Calculated properties

- bismuth iron oxide BiFeO4 (space group #13): r²SCAN+U mass density 7.70 g/cm³
- Zr3TaBN3 (space group #63): DFT-r2SCAN mass density 8.86 g/cm³, E_compound − E_competing phases 30 meV/atom, E_coh 7.35 eV/atom, DOS(E_F) 0.27 per eV per atom
- potassium niobium nitride KNbN2 (space group #92): LAK mass density 3.53 g/cm³
- BeSc2GeS6 (space group #14): DFT-r2SCAN mass density 2.77 g/cm³, E_compound − E_competing phases 54 meV/atom, E_coh 4.76 eV/atom
- iron rhodium platinum boride Fe4RhPt4B (space group #1): DFT-r2SCAN mass density 13.91 g/cm³, E_compound − E_competing phases 185 meV/atom, E_coh 5.46 eV/atom, DOS(E_F) 0.56 per eV per atom
- indium aluminum sulfide In4Al2S9 (space group #4): r²SCAN+rVV10 mass density 3.69 g/cm³, E_compound − E_competing phases 19 meV/atom, E_coh 3.97 eV/atom
- potassium bismuth niobium oxide K2BiNbO6 (space group #225): DFT-r2SCAN mass density 5.84 g/cm³, E_compound − E_competing phases 28 meV/atom, E_coh 4.73 eV/atom
- intermetallic TiFeCo2 (space group #123): DFT-r2SCAN mass density 7.42 g/cm³, E_compound − E_competing phases 15 meV/atom, E_coh 5.00 eV/atom, DOS(E_F) 0.35 per eV per atom